{"compound": "Na3HI2", "space_group": "C2/c, No. 15", "method": "r2SCAN+rVV10", "net magnetization [Bohr magnetons per atom]": 0.00}
{"compound": "Mn13V2O30", "space_group": "R-3, No. 148", "method": "r2SCAN+U+rVV10", "remark": "the magnetic order is undecided", "net magnetization [Bohr magnetons per atom]": 0.91}